Ta-Pd compound Ta4Pd [Fmmm, No. 69], (010) surface, 9.0 Å film / rev-vdW-DF2 / work function: 4.92 eV